Simulation summary

GGA-PBEsol gives HfNi$_2$Si$_2$ (I4/mmm) a c-axis resistivity–mean free path product of 7.106 10⁻¹⁶ Ω m².
optPBE-vdW gives Y2Zn2Te (P-6m2) a c-axis resistivity–mean free path product of 40.81 10⁻¹⁶ Ω m².